{"compound": "Cr3N2 (chromium nitride)", "system": "slab model of the (0001) surface, about 7 Å thick, with O for the outermost N", "method": "HSE03", "density of states N(E) averaged over approximately E_F ± 0.2 eV [states/eV per atom]": 0.763}
{"compound": "tetragonal intermetallic SrCa2Zn2", "space_group": "I4/mmm", "system": "(100) slab, 9.8 Å film", "method": "TM", "density of states N(E) averaged over approximately E_F ± 0.2 eV [states/eV per atom]": 0.900}
{"compound": "hexagonal TaMo2C (tantalum molybdenum carbide)", "space_group": "P63/mmc", "system": "(11-20) slab, 6.0 Å film", "method": "DFT (PBEsol)", "remark": "doubtful: the cells may differ in a second way, such as a distortion that only some of them made, so their differences needn't come from the stated change", "density of states N(E) averaged over approximately E_F ± 0.2 eV [states/eV per atom]": 0.831}
{"compound": "monoclinic intermetallic Au5Ag2", "space_group": "C2/c", "system": "(001) slab, 14.9 Å film", "method": "hybrid DFT (HSE06)", "density of states N(E) averaged over approximately E_F ± 0.2 eV [states/eV per atom]": 0.218}